Computed values

r²SCAN predicts that TiAu2 (I4/mmm) (+0.8% biaxial strain in the (001) plane) has a near-Fermi-level density of states (DOS, window half-width ≈ 0.2 eV) of 0.470 states/eV per atom, a mean Fermi speed of 3.153 10⁵ m/s, an electron spin polarization in an energy window around EF of 44.81 %, a largest single-site spin moment (m_max) of 0.424 μ_B, an elastic strain energy of 1.456 meV/atom and a direction-averaged in-plane stress σip (positive for tension) of 1.888 GPa.

PBEsol predicts that Al3IrNbRu4Ti (Amm2) (-2.25% biaxial strain in the (100) plane) (remark: doubtful) has a near-Fermi-level density of states (DOS, window half-width ≈ 0.2 eV) of 0.394 states/eV per atom.

PBE predicts that a sheet of VZrTiS6 has a near-Fermi-level density of states (DOS, window half-width ≈ 0.2 eV) of 0.531 states/eV per atom, an electron spin polarization in an energy window around EF of 94.61 % and a largest single-site spin moment (m_max) of 0.967 μ_B.

r²SCAN gives Ru3Ta (Pm-3m) (+0.5% uniaxial strain along [110]) a near-Fermi-level density of states (DOS, window half-width ≈ 0.2 eV) of 1.061 states/eV per atom and a mean Fermi speed of 5.042 10⁵ m/s.

PBE gives B2 CoFe a near-Fermi-level density of states (DOS, window half-width ≈ 0.2 eV) of 0.721 states/eV per atom, an electron spin polarization in an energy window around EF of -62.50 % and a largest single-site spin moment (m_max) of 2.745 μ_B. Measurements on CoFe (Pm-3m) find an ordered moment of 2.9 μB (for Fe, ordered alloy, neutron diffraction and magnetometer).

RPBE gives C4HfZr3 (C2/m) (-1.5% biaxial strain in the (010) plane) a near-Fermi-level density of states (DOS, window half-width ≈ 0.2 eV) of 0.145 states/eV per atom, an elastic strain energy of 9.308 meV/atom and a direction-averaged in-plane stress σip (positive for tension) of -7.779 GPa.

PBEsol predicts that Pb3HgSe4 (R3m) (on the lattice of Cd3HgSe4) (remark: doubtful) has a near-Fermi-level density of states (DOS, window half-width ≈ 0.2 eV) of 0.280 states/eV per atom.

vdW-DF-cx gives BaP2Pd2 (P4/mmm) (on the lattice of BaPd2As2) (remark: doubtful) a near-Fermi-level density of states (DOS, window half-width ≈ 0.2 eV) of 0.256 states/eV per atom.

rev-vdW-DF2 predicts that O4RuW (Cmmm) (+1% biaxial strain in the (010) plane) has a near-Fermi-level density of states (DOS, window half-width ≈ 0.2 eV) of 0.477 states/eV per atom.

PBE gives Cu6ZnBi (Pmm2) a near-Fermi-level density of states (DOS, window half-width ≈ 0.2 eV) of 0.284 states/eV per atom.

r²SCAN predicts that MoRh (P-6m2) has a near-Fermi-level density of states (DOS, window half-width ≈ 0.2 eV) of 0.892 states/eV per atom and a mean Fermi speed of 5.090 10⁵ m/s.

r²SCAN predicts that AsGa4P4Sb (R3m) (on the lattice of Ga4AlP4As) has a near-Fermi-level density of states (DOS, window half-width ≈ 0.2 eV) of 0.293 states/eV per atom.

r2SCAN+rVV10 predicts that C3Ge2 (R3m) has a near-Fermi-level density of states (DOS, window half-width ≈ 0.2 eV) of 0.119 states/eV per atom.

LAK gives AlCo2Ni (P-6m2) a near-Fermi-level density of states (DOS, window half-width ≈ 0.2 eV) of 0.769 states/eV per atom, a mean Fermi speed of 2.905 10⁵ m/s, an electron spin polarization in an energy window around EF of -53.34 % and a largest single-site spin moment (m_max) of 1.821 μ_B.

PBEsol gives ReRu3 (P63/mmc) (+2.25% biaxial strain in the (10-10) plane) a near-Fermi-level density of states (DOS, window half-width ≈ 0.2 eV) of 0.752 states/eV per atom, an elastic strain energy of 30.30 meV/atom and a direction-averaged in-plane stress σip (positive for tension) of 15.43 GPa.

PBE predicts that Si4TaTi3 (Pmmm) (-1% uniaxial strain along [001]) has a near-Fermi-level density of states (DOS, window half-width ≈ 0.2 eV) of 0.593 states/eV per atom.

r²SCAN gives B2 PdTi a near-Fermi-level density of states (DOS, window half-width ≈ 0.2 eV) of 1.399 states/eV per atom and a mean Fermi speed of 3.821 10⁵ m/s.

PBEsol predicts that CoPdSi2 (P21) (-1% biaxial strain in the (001) plane) has a near-Fermi-level density of states (DOS, window half-width ≈ 0.2 eV) of 0.414 states/eV per atom, an elastic strain energy of 1.768 meV/atom and a direction-averaged in-plane stress σip (positive for tension) of -2.238 GPa.

LDA gives LiRhIn2 (Fm-3m) a near-Fermi-level density of states (DOS, window half-width ≈ 0.2 eV) of 0.368 states/eV per atom and a mean Fermi speed of 9.023 10⁵ m/s.

PBE predicts that Sb2Sn3 (Pn-3m) (remark: doubtful: the k-mesh, or the interpolation on it, may be too coarse) has a near-Fermi-level density of states (DOS, window half-width ≈ 0.2 eV) of 0.312 states/eV per atom.

r²SCAN gives AgAu2InSn (P3m1) (at 6 GPa) a near-Fermi-level density of states (DOS, window half-width ≈ 0.2 eV) of 0.285 states/eV per atom.

PBE gives O3PbSr2 (Immm) a near-Fermi-level density of states (DOS, window half-width ≈ 0.2 eV) of 0.152 states/eV per atom.

PBE+D3 predicts that CsCl-type HgLi has a near-Fermi-level density of states (DOS, window half-width ≈ 0.2 eV) of 0.292 states/eV per atom, a mean Fermi speed of 12.23 10⁵ m/s, a GH of 18.99 GPa, a Young's modulus (Voigt–Reuss–Hill average) of 48.01 GPa, an elastic modulus C11 of 48.02 GPa and an elastic modulus C12 of 26.93 GPa.

PBE gives FeCoPd2 (F-43m) (on the lattice of FeCoNi2) a near-Fermi-level density of states (DOS, window half-width ≈ 0.2 eV) of 0.886 states/eV per atom, a mean Fermi speed of 2.919 10⁵ m/s, an electron spin polarization in an energy window around EF of -42.14 % and a largest single-site spin moment (m_max) of 2.738 μ_B.